[LDA] MgTl2SiTe2Se2 (C2): enthalpy of mixing ΔH_mix from the I-42m end members MgTl2SiTe4 and MgTl2SiSe4 = 6.560 meV per atom